Q: What does PBEsol give for AlCaIrTi (F$\bar{4}$3m, No. 216)?
A: The shear modulus (Hill average) is 51.23 GPa, the Young's modulus (Hill average) is 136.0 GPa, the elastic constant C11 is 195.4 GPa, the elastic constant C12 is 99.75 GPa and the elastic constant C44 is 53.64 GPa.

Q: What does PET-OMat-S (machine-learned potential) give for Ag$_2$Nb (Immm, No. 71) (same cell size and shape as NbPd$_2$)?
A: The shear modulus (Hill average) is 61.34 GPa, the Young's modulus (Hill average) is 168.0 GPa, the Poisson's ratio (Hill average) is 0.370, the longitudinal speed of sound in a polycrystal is 5.268 km/s, the transverse speed of sound in a polycrystal is 2.396 km/s and the elastic Debye temperature is 319.2 K.